Simulation summary

Zn4MgO5 (Immm, No. 71) by r2SCAN => formation energy per atom -1.86 eV atom⁻¹
La5BaO8 (I-4, No. 82) by r²SCAN+D4 => formation energy per atom -3.38 eV atom⁻¹
BiLiSr (P-6m2, No. 187) by PBEsol => formation energy per atom -0.77 eV atom⁻¹
HgCd5S4Se2 (P3m1, No. 156) by PBEsol => formation energy per atom -0.52 eV atom⁻¹